Simulation summary

Task: estimate the r²SCAN+rVV10 result for ordered Hg0.75Cd0.25S [I-42m, #121].
Answer: density 6.87 g/cm³, energy above competing phases 35 meV/atom and cohesive energy 2.33 eV/atom

Task: estimate the HSE06+D3 result for Tl2Bi4PtO8 [P-1, #2].
Answer: energy of formation -0.9 eV/atom

Q: What does RPBE give for the (101) surface of LiRh3O6 [Pnma, #62]?
A: The adsorption energy of O by RPBE is 2.01 eV, the adsorption energy of Cl by RPBE is -0.57 eV and the adsorption energy of O less that of Cl by RPBE is 2.57 eV.

Task: estimate the DFT-r2SCAN result for Ta2VN3 [P-62m].
Answer: density 11.63 g/cm³, cohesive energy 7.11 eV/atom and states at Fermi level 0.182 per eV per atom